r2SCAN+rVV10 predicts that wurtzite AlN with 16.7% B on the cation sublattice ((0001) thin film under +1% biaxial strain, one quasirandom Al40B8N48 supercell, monodomain state) (remark: this method missed its lab check) has an effective piezoelectric coefficient d33,f of a clamped film along the film normal of 3.96 pm/V.
PBEsol on rescaled r2SCAN geometries gives a freestanding (111) thin film (t = 0.95 nm) of Au (Fm-3m) (4 ML thick) a N(E_F) of 0.301 states/(eV atom).
r2SCAN gives an In atom (bonded to 5 O; 3.53 Å from the defect) at an O vacancy (charge 0; the missing O was bonded to 2 In and 2 Zn; nearest metals In at 1.4 Å, Zn at 2.0 Å, Zn at 2.0 Å, Zn at 3.3 Å and Ga at 3.3 Å) in melt-quenched amorphous InGaZnO4 (quench rate 270 K/ps) (remark: not checked against measurements; a learned potential made the glass; the structure isn't a minimum in HSE06; includes a lasting rearrangement of the glass; with the core hole its sign may differ) an initial-state chemical shift of the In 1s binding energy from its mean in the defect-free film of 0.39 eV and an initial-state contribution to the In 1s binding energy shift, referenced to the same atom with no defect present of 0.10 eV.
PW6B95-D3(BJ)//ωB97X-D3(BJ) predicts that the gas-phase abstraction MoBr4 + SiH3 → MoBr3 + SiH3Br (remark: the same calculation in ωB97M-V missed its lab check on transition metals' reaction enthalpies) has a Δ_rH(298 K) of -99.2 kJ/mol.